Calculated properties

| Formula | System | Method | Remark | Result |
|---|---|---|---|---|
| α-cristobalite SiO<sub>2</sub>(101) with an F coverage of 4.9 nm⁻² | etch step (*O)3SiF + CF3(g) → (*O)2SiF• + *OCF3 (CF3• breaking the Si-O back bond, from the O side), 1.63 nm² slab cell | RPBE//r²SCAN+rVV10 | not checked against measurements | adsorption energy E<sub>ads</sub> prior to reaction, with negative values for exothermic adsorption 0.17 eV; reaction energy from the separated reactants to the product, at the best site found 2.22 eV |
| H-terminated Si(110) (one H per surface Si atom) | etch step (*Si)(*SiH)2SiBr + HF(g) → (*Si)(*SiH)SiBrF + *SiH2 (HF breaking the Si-Si chain bond), A<sub>cell</sub> = 1.25 nm² | HSE06-D3(BJ)//r²SCAN+rVV10 with a ωB97M-V cluster correction | not checked against measurements | adsorption energy ΔE<sub>ads</sub> of the unreacted species (more negative = more strongly bound) -0.21 eV; ΔE<sub>rxn</sub> from isolated reactants to product 0.28 eV |